Within ωB97M-V//r2SCAN+rVV10, bis(diethylamino)silane adsorbed on methylated amorphous SiO2 (a model of SiOCH), with 2.8 Si-CH3 and 1.4 OH per nm² (1.45 nm² cell) (remark: not checked against measurements; one patch of a glass that a learned potential made; the slab may have a lower form) is found to have an adsorption energy of the intact molecule, negative when bound of -1.06 eV.